[r2SCAN+rVV10] cubic CuBr(110)/hexagonal MgMoN2(10-12) interface: work of separation = 0.849 J/m^2, shortest nearest-neighbour distance across the interface = 1.88 Å, interfacial dipole energy = 0.250 eV
[r2SCAN+rVV10] I4/mmm In(110) on Cmcm V2B3(010): work of separation = 3.19 J/m^2, shortest nearest-neighbour distance across the interface = 2.70 Å, work function of the film minus that of the substrate = -0.0277 eV
[r2SCAN+rVV10 with HSE06 band edges] monoclinic Gd3BiO3(100)/tetragonal BaTiO3(100) junction (remark: 4f levels left out): valence band step from the substrate to the film = 4.13 eV, conduction band step from the substrate to the film = 1.46 eV
[DFT-r2SCAN] cubic Zr6ScN8 in Fm-3m: theoretical E_gap = 0.00 eV
[r2SCAN+rVV10] tetragonal Sn(100)/hexagonal Ti2AlC(0001) interface, fit 2: work of separation = 3.42 J/m^2, shortest nearest-neighbour distance across the interface = 2.80 Å, work function of the film minus that of the substrate = -0.634 eV
[r2SCAN+rVV10] cubic Na(111)/orthorhombic Y3Ge4(001) interface, fit 2: work of separation = 0.983 J/m^2, shortest nearest-neighbour distance across the interface = 2.91 Å, work function of the film minus that of the substrate = -1.70 eV
[r2SCAN+rVV10] hexagonal CrSb(0001)/rhombohedral InSe(0001) interface: shortest nearest-neighbour distance across the interface = 2.65 Å, interfacial dipole energy = -1.76 eV
[r2SCAN+rVV10] monolayer LaOI stacked on monolayer BiOI: interlayer binding energy per unit area = 10.3 meV/Å², van der Waals gap = 3.83 Å, interface dipole potential step = -0.0128 eV
[r2SCAN+rVV10] orthorhombic NiSb2(010)/cubic Na3OCl(100) interface, fit 4 (remark: this method failed a lab check: work of separation): work of separation = 0.772 J/m^2
[HSE06+SOC] InxGa1−xAs (x = 0.125)/In0.25Al0.375Ga0.375As heterojunction, (001) orientation, at the in-plane lattice constant of InP: conduction band step from the first layer to the second layer = 0.315 eV, valence band step from the second layer to the first layer = 0.254 eV, theoretical band gap Eg of the first layer = 0.616 eV, theoretical band gap Eg of the second layer = 1.19 eV
[r2SCAN+rVV10 with HSE06 band edges] rhombohedral NaYS2(0001) covered by trigonal Zr5Te6(10-10) (remark: this method failed a lab check: a barrier's change between two metals on one substrate): Schottky barrier height for electrons = 2.41 eV, Schottky barrier height for holes = 0.773 eV
[r2SCAN+rVV10] cubic TiN(100)/cubic RbAu(110) interface: shortest nearest-neighbour distance across the interface = 2.83 Å, interfacial dipole energy = 0.267 eV
[r2SCAN+rVV10] monolayer MgCl2 stacked on monolayer HfS2: interlayer binding energy per unit area = 10.7 meV/Å², van der Waals gap = 3.36 Å, interface dipole potential step = -0.0837 eV
[r2SCAN+rVV10 with HSE06 band edges] orthorhombic CaPtO3(110) covered by cubic YPt3(110) (remark: this method failed a lab check: a barrier's change between two metals on one substrate): Schottky barrier height for electrons = 2.11 eV, Schottky barrier height for holes = 0.997 eV
[r2SCAN+rVV10 with HSE06 band edges] hexagonal BaAgP(10-10) covered by cubic InTe(100) (remark: this method failed a lab check: a barrier's change between two metals on one substrate): Schottky barrier height for electrons = 0.817 eV, Schottky barrier height for holes = -0.0818 eV
[r2SCAN+rVV10] hexagonal Ta2GaC(0001)/hexagonal WS2(0001) interface: shortest nearest-neighbour distance across the interface = 2.50 Å, interfacial dipole energy = 0.432 eV
[r2SCAN+rVV10] orthorhombic K2Se3(110)/cubic BaF2(111) interface: work of separation = 0.249 J/m^2, shortest nearest-neighbour distance across the interface = 2.55 Å, interfacial dipole energy = -0.102 eV
[G0W0 with the Bethe-Salpeter equation (from r2SCAN)] orthorhombic SnIn2ZnO6 in Ibca: theoretical Eg^opt (G0W0+BSE) = 2.80 eV, lowest direct exciton energy (G0W0+BSE) = 2.80 eV, theoretical exciton binding energy included in the optical gap = 0.18 eV
[r2SCAN+rVV10] Cmcm ScSi(111) on P-1 In4Sn3O12(01-1) (remark: this method failed a lab check: work of separation): work of separation = 2.12 J/m^2
[r2SCAN+rVV10] tetragonal Sn(100)/hexagonal Sr(0001) interface: work of separation = 1.56 J/m^2, shortest nearest-neighbour distance across the interface = 3.19 Å, work function of the film minus that of the substrate = 1.36 eV
[HSE06+SOC] In0.5625Ga0.4375As0.25P0.75/InP heterojunction, (001) orientation, at the in-plane lattice constant of InP: conduction band step from the first layer to the second layer = -0.0274 eV, valence band step from the second layer to the first layer = 0.234 eV, theoretical band gap Eg of the first layer = 1.18 eV, theoretical band gap Eg of the second layer = 1.38 eV
[r2SCAN+rVV10] CuAu(101) on top of CaF2(111): interlayer distance at the interface = 2.48 Å
[r2SCAN+rVV10] trigonal HfTe2(0001)/cubic ZnS(110) interface: shortest nearest-neighbour distance across the interface = 3.44 Å, interfacial dipole energy = -0.0631 eV
[r2SCAN+rVV10] cubic Li(110)/cubic Fe3Al(110) interface: work of separation = 1.94 J/m^2, shortest nearest-neighbour distance across the interface = 2.52 Å, work function of the film minus that of the substrate = -1.63 eV
[r2SCAN+rVV10 with HSE06 band edges] I41/amd GdVO4(110) on Pna21 ZnSiN2(100) (remark: 4f levels left out): valence band step from the substrate to the film = -1.49 eV, conduction band step from the substrate to the film = -1.91 eV
[a dielectric-dependent hybrid+SOC] β-Al0.5Ga1.5O3/β-Al1.5Ga0.5O3 on β-Al1.25Ga0.75O3(001) (remark: this method failed a lab check: barrier for holes): valence band step from the second layer to the first layer = 0.253 eV
[r2SCAN+rVV10] hexagonal Sr(10-11)/tetragonal Ba2CaWO6(001) interface: shortest nearest-neighbour distance across the interface = 2.46 Å, interfacial dipole energy = 0.431 eV
[DFT-r2SCAN] monoclinic Ir2La2Si in C2/c (remark: the crystal is unstable): energy released on reaction with solid magnesium = 0.65 eV per Mg atom
[r2SCAN+rVV10] 2L-CdI2 (remark: this method failed a lab check: normal stiffness): out-of-plane interlayer force constant per unit area = 32.4 GPa/nm
[HSE06+SOC] In0.1875Al0.125Ga0.6875As/InxGa1−xAs (x = 0.125) heterojunction, (001) orientation, at the in-plane lattice constant of In0.125Al0.875As: conduction band step from the first layer to the second layer = -0.0983 eV, valence band step from the second layer to the first layer = -0.0619 eV, theoretical band gap Eg of the first layer = 1.18 eV, theoretical band gap Eg of the second layer = 1.02 eV
[r2SCAN+rVV10 with HSE06 band edges] monolayer SnO stacked on monolayer MoSSe (remark: this method failed a lab check: barrier for holes): valence band step from the top layer to the bottom layer = 0.575 eV
[r2SCAN+rVV10 with HSE06 band edges] Cmc21 Ag2GeS3(100) on P63mc CdSe(10-10): valence band step from the substrate to the film = 0.0188 eV, conduction band step from the substrate to the film = 0.182 eV